First-principles data

Compound; Case; Theory; Remark; log10[uptake rate on W(110) / uptake rate on SiO2] at 150 °C; log10[uptake rate on W(110) / uptake rate on SiO2] at 250 °C
clean tungsten (110) versus OH-terminated amorphous SiO2 (4.1 OH/nm²); "initial uptake of tetrakis(dimethylamido)zirconium after the inhibitor (dimethylamino)trimethylsilane (100 Pa; a layer with a one-molecule gap in each cell wherever it stays), under 10 Pa of precursor"; transition-state theory on rev-vdW-DF2//r²SCAN+rVV10 (no better than guessing on published processes); "this method missed its lab check on sticking probabilities; first steps on ideal surfaces, not a film's selectivity; one patch of a glass that a learned potential made; the slab has a lower form; this approach missed its lab check on selectivity; uptake on SiO2 is rough"; 6.7; 7.2